Compound & Space group & Method & Result \\
\hline
monoclinic Ru2NbHfO8 & C2/m, #12 & MACE-MPA-0 (machine-learned potential) & incompressibility 200 GPa \\
tetragonal SnTiCa2O6 & P4/mmm, #123 & HSE03 & computed lowest direct bandgap 3.824 eV \\